Simulation summary

* atomic O adsorbed on Ir(211) precovered with 7.3 CO per nm², 1.09 nm² cell: optB88-vdW//rev-vdW-DF2 (remark: the same calculation in rev-vdW-DF2 missed its lab check on clean surfaces; the layer rearranges into a higher form than its reference, and a lower one may exist; the layer has a lower arrangement that the search missed) formation energy with H2O(g) and H2(g) as reference states 0.15 eV, adsorption energy penalty vs. the clean surface (positive = weaker binding) 0.41 eV
* bare WC(0001), ending in W, ordered monolayer of the amine C18H39N (R-NH2 → RNH2*, R = octadecyl), molecular coverage 5.47 nm⁻², 2 per periodic cell: r²SCAN+rVV10 on rev-vdW-DF2 geometries (remark: not checked against measurements) energy change per molecule on reaction of the gas with the uncoated surface (negative if energy is released) -2.53 eV, bare-substrate work function 5.15 eV
* Y2O3 (space group Ia-3), C-type structure, uniaxial tensile stress along [110]: RPBE true stress in tension at 15% strain 14.7 GPa, true stress in tension at 16.2% strain 14.5 GPa, true stress in tension at 17.5% strain 14.1 GPa
* Sn at the metal/ceramic-type coincidence boundary joining Ir(111) to the Si-terminated (111) face of 3C-SiC, most compressed Ir site, solute density 1/0.77 nm⁻², coincidence cell 4:3, twist 30°, ε(SiC) = 1.9%, 1.9%: DFT-r2SCAN (remark: not checked against measurements; an idealized interface, with no sites tried inside the SiC) energy of the segregated solute minus that of the solute on a substitutional site in bulk Ir -0.08 eV
* hafnon (HfSiO4), La–La complex (La(Hf)–La(Hf)), charge -1, spin 1/2, about C2h symmetry, nucleus: Si with 4 O at 1.60 to 1.61 Å, 1.61 Å from the atom with the most spin, mean of 2 alike: DFT-HSE06 (remark: the isotropic part lacks core polarization) ²⁹Si Fermi contact term 14.9 MHz, ²⁹Si anisotropic hyperfine parameter b (with A∥ = a + 2b) -0.45 MHz
* amorphous Ga-Zn oxide (Ga:Zn = 1:5), nearest metal to an H on metal at interstitial H (charge -1): r²SCAN ΔSCF (remark: not checked against measurements; a learned potential made the glass; some sites include a lasting rearrangement of the glass; most sites probably have a lower form) 1-sigma scatter of the Zn 2p core-electron binding energy shift (ΔCEBE) across 26 sites where the atom concerned is zinc 0.25 eV
* polar orthorhombic (Pca21) Hf0.5Zr0.5O2 with Sr on 6.25% of the cation sites and compensating vacancies on 3.12% of the O sites, ε = -2% (biaxial), (111) film, Hf15Zr15Sr2O62 SQS supercell, uniform P reversal, oxygen moving across the cation planes via a Pbcm structure: r²SCAN+rVV10 (remark: this method missed its lab check; real films switch at far lower fields) intrinsic coercive field from the maximum slope of the switching path, forward 15.3 MV/cm, intrinsic coercive field from the maximum slope of the switching path, backward 17.8 MV/cm
* Si2CN4 (space group Aea2), Fe interstitial defect (Fe(i)): DFT-r2SCAN (remark: a lower state may be missing) m_loc(Fe), q = +2, PAW-sphere projection 3.52 μ_B, m_loc(Fe), q = +1, PAW-sphere projection 3.02 μ_B, m_loc(Fe), q = 0, PAW-sphere projection 2.35 μ_B, m_loc(Fe), q = -1, PAW-sphere projection 2.86 μ_B, m_loc(Fe), q = -2, PAW-sphere projection 2.13 μ_B, m_loc(Fe), q = -3, PAW-sphere projection 1.10 μ_B
* diamond cubic Si (space group Fd-3m), B on Si's site next to interstitial Mn, net spin 5 μB at charge +1 and 4 μB at charge 0: DFT-r2SCAN (remark: such barriers missed their lab check, and real ones can be far lower) Marcus barrier for electron capture in charge state +1 0.45 eV, classical barrier for hole capture at charge state 0 (configuration-coordinate diagram) 0.31 eV, Marcus hole-capture barrier, q = 0 0.36 eV
* glassy GeSe2, reaction Ge-Se + NH3 → Ge-NH2 + H-Se of one molecule with one Ge-Se bond, one bond selected for low ETS, r = 2.37 Å, CN(attacked Ge) = 4 Se, CN(leaving Se) = 2 Ge, θ(Ge–Se–Ge) = 101°: PBE0-D3(BJ) on r²SCAN+rVV10 geometries (remark: not checked against measurements; a learned potential made the glass) initial-state energy (molecule next to the bond) referenced to the free gas and the bare glass -0.43 eV
* H-terminated 4H-SiC(000-1), reaction NH2(g) + H* → NH3(g) (abstraction by a radical) at a surface C atom, lateral cell size 0.98 nm²: HSE06-D3(BJ)//r²SCAN+rVV10 with a CCSD(T) cluster correction (remark: r2SCAN+rVV10 missed its lab check on barriers) energy barrier relative to the adsorbed reactants 0.30 eV, ΔE‡ relative to separated reactants 0.18 eV, reverse energy barrier from the product state before desorption 0.71 eV, effective activation barrier E_eff (maximum height of any state above any preceding state, desorption included) 0.30 eV
* the reactant complex of the gas-phase protolysis WOCl3F + HF → WOCl2F2 + HCl, singlet: ωB97X-D3(BJ) length of the W–Cl bond that is cleaved in the reaction 2.33 angstrom, bond order (Mayer) of the W–Cl bond broken on going from reactants to products 0.98, length of the H–F bond that is cleaved in the reaction 0.94 angstrom, bond order (Mayer) of the H–F bond broken on going from reactants to products 0.91, r(W–F) for the bond made in the reaction 2.55 angstrom, W–F Mayer BO (bond made in the reaction) 0.17
* a-SiO2 between platinum (111) contacts, mean line of the regular Si atoms 3 to 5.5 Å from the metal in the amorphous SiO2 in a stack: PBEsol ΔSCF on r²SCAN geometries (remark: one small model of the interface; the stack has a lower, rebuilt form; the oxide's binding energies are probably too high) Si 2p core-electron binding energy (CEBE) from the Fermi level, with one-line calibration to experiment 102.45 eV
* gaseous AsH(SiH3), name: hydrido(silyl)arsenic: binary-encounter-Bethe (BEB) theory on G0W0 levels//ωB97X-D3(BJ) (remark: not checked against measurements) total electron impact ionisation cross-section at 70 eV 9.41 Å², total electron impact ionisation cross-section at 100 eV 8.58 Å², total electron impact ionisation cross-section at 200 eV 6.19 Å², total electron impact ionisation cross-section at 500 eV 3.37 Å², total electron impact ionisation cross-section at 1000 eV 1.98 Å²
* Hf(N(CH3)2)4(NH3) adsorbate on the Hf/N-terminated HfN(100) surface: rev-vdW-DF2 shortest Hf–N bond length between adsorbate and surface 2.33 angstrom, nearest-neighbor distance from adsorbate Hf to surface Hf 3.18 angstrom, shortest N–Hf bond length between adsorbate and surface 2.31 angstrom, maximum Hf-N bond length within the adsorbate 2.44 angstrom, maximum C-N bond length within the adsorbate 1.48 angstrom
* cubic GaP, Te–vacancy complex (Te(P)–V(P)), charge +1, spin 1/2, about C1 symmetry, nucleus: P with 4 Ga at 2.33 to 2.37 Å, 2.37 Å from the atom with the most spin: DFT-HSE06 (remark: this charge is never the stable one; the isotropic part lacks core polarization) weakest principal phosphorus-31 hyperfine coupling 88.3 MHz, median-magnitude eigenvalue of A(³¹P) 91.7 MHz, ³¹P principal hyperfine coupling constant (largest in magnitude) 145 MHz